Simulation summary

Calculations on β-Sn in I4₁/amd (mu star: 0.09) with r²SCAN yield a superconducting temperature by Allen and Dynes's formula in r2SCAN of 5.2 K and a logarithmic mean energy of the phonons that couple, in r2SCAN of 8.7 meV. As measured, it has a superconducting temperature of 3.7 K (bulk).